Computed values

[PET-OMat-S+D3(BJ) (machine-learned potential)] HfZrS2Se2 (P2_1/m), nanosheet, number of layers: 1: cleavage energy E_cl = 0.4 J/m2
[DFT (LDA)] (110)-oriented CoPd3 surface (P4/mmm), d_slab = 7.6 Å (remark: doubtful: it includes the strain energy of another functional's geometry): surface formation energy = 2.3 J/m2
[DFT-PBEsol] Hf6Sn2Ge, (10-10) surface slab, approximately 13 Å thick, indexed in the unit cell of the ordered structure: density of states within about 0.2 eV of the Fermi energy = 0.834 states/eV per atom
[MACE-MPA-0 (machine-learned potential)] (010)-oriented MgSc6Cu5 surface (Cmmm), d_slab = 13.8 Å: surface formation energy = 1.2 J/m2
[MGGAC] WMo2S5Te (P3m1): calculated energy separation between the highest filled and lowest empty states = 0.015 eV
[DFT (r2SCAN)] (10-11)-oriented D019 WIr3 surface, d_slab = 16.1 Å: density of states within about 0.2 eV of the Fermi energy = 0.690 states/eV per atom
[rVV10] ZrS2I2 (C2/m), Va_Zr^0, 30-atom cell, chemical potentials of the pure elements (remark: doubtful): ΔE_f = 6.3 eV
[r²SCAN+rVV10+SOC] SrMgAu2Ge2 (C2/m), Li_Au, sublattice concentration 1/8 (remark: doubtful): density of states within about 0.4 eV of the Fermi energy = 0.385 states/eV per atom
[hybrid DFT (HSE06)] L12 CrPt3, In_Cr, sublattice concentration 1/8 (remark: doubtful): total magnetic moment per cell = 22.6 Bohr magnetons
[DFT-PBEsol] Y4CoAg (C2/c), (010) surface, 12.1 Å film: surface formation energy = 0.9 J/m2
[DFT (LDA)] Ag8Ga (I4/mmm): density of states within about 0.2 eV of the Fermi energy = 0.279 states/eV per atom
[DFT-PBEsol] Ru5Rh (C2/m), (100) surface, 12.3 Å film: surface formation energy = 3.5 J/m2
[r²SCAN+rVV10] Li3SrNb4O12 (Im-3), Va_Li^0, 40-atom cell, chemical potentials of the pure elements: ΔE_f = 2.3 eV
[EAM (force field)] Ta3Pd2 (I4/mmm): cell volume per atom = 17 A^3/atom
[DFT (r2SCAN)] (0001)-oriented Rh2Pt surface (P-3m1), d_slab = 13.2 Å: surface formation energy = 2.5 J/m2
[hybrid DFT (HSE06)] clinopyroxene CaZnGe2O6 (C2/c), (001) surface, 10.5 Å film: VBM depth below vacuum = 7.3 eV